With DD-PBE0 on HSE06 geometries, we obtain for F on the O site (FO) in monoclinic O2Zr (charge 0, spin 1/2, on the O site with 3 Zr at a mean 2.09 Å, about C1 symmetry, nucleus: Zr with 7 O at 2.07 to 2.29 Å, 3.32 Å from the atom with the most spin) (remark: hardly checked against measurements for such a metal; much of the isotropic part may be the PAW potential's error; the isotropic part is numerically unsure by about 3 MHz; the orbital term is left out, and may be large; the isotropic part lacks core polarization) an isotropic hyperfine parameter a for zirconium-91 of 11.0 MHz.
With PBEsol on HSE06 geometries, we obtain for Al on Hf's site next to a vacancy of O in HfZrO4 in Pc (polar orthorhombic phase, Hf and Zr in alternate (001) planes, charge 0, spin 1/2, on the O site with 2 Hf and 2 Zr at a mean 2.19 Å, about C1 symmetry, nucleus: Zr with 6 O at 2.03 to 2.26 Å, 3.52 Å from the atom with the most spin) (remark: hardly checked against measurements for such a metal; much of the isotropic part may be the PAW potential's error; the isotropic part is numerically unsure by about 3 MHz; the orbital term is left out, and may be large; the isotropic part lacks core polarization) an isotropic hyperfine parameter a for zirconium-91 of -58.8 MHz.
With HSE06, we obtain for a vacancy on the Zr sublattice (VZr) in tetragonal O4SiZr in I41/amd (charge -3, spin 1/2, about Cs symmetry, nucleus: Zr with 8 O at 1.97 to 2.38 Å, 2.37 Å from the atom with the most spin) (remark: this charge is never the stable one; the state is in doubt; the isotropic part is numerically unsure by about 3 MHz; the isotropic part lacks core polarization) an isotropic hyperfine parameter a for zirconium-91 of 7.97 MHz.